DFT results

formula & symmetry & case & functional & result \\
\hline
TiRuSi & Pnma & (010) surface, 7.9 Å film & r2SCAN+D3(BJ)+SOC & theoretical band gap 0.00 eV \\
YPdGa & Pnma & (001) surface, 3.8 Å film & HSE06 & work function 2.82 eV \\
Ca6Zn5Sn & Immm & neutral Ca vacancy (next to 6 Ca, 2 Sn and 6 Zn), 24-atom cell & r2SCAN & density of states within about 0.4 eV of the Fermi level 0.552 states/eV per atom \\
Br2 Cs2 O1 Rb2 & I4/mmm & - & HSE06 & energy of formation -1.54 eV per atom \\
Ca5 Ga3 & Fmmm & neutral calcium antisite on the gallium site (site 2 of 3), supercell size: 32 atoms & r2SCAN & largest shift of a host atom 0.560 Å \\
Al1 Fe2(101) slab & I4/mmm & slab thickness = 13.6 Å & r2SCAN & net moment 1.69 μB per atom \\
Cs2 Pt3 Te4(110) slab & Fmmm & slab thickness = 6.0 Å & r2SCAN & work function 3.19 eV \\
Al4 Mo2 Nb3 Ti1 & P1 & - & r2SCAN & density 6.394 g/cm³; mean distance to the nearest neighbour 2.671 Å; lattice constant a 5.308 Å; lattice constant b 5.310 Å; lattice constant c 6.946 Å; mean distance from Ti to its 14 nearest neighbours 2.949 Å \\